{"compound": "LiMnO4", "space_group": "C2/m", "method": "hybrid DFT (HSE06)", "calculated minimum vertical gap between the valence and conduction bands [eV]": 2.81}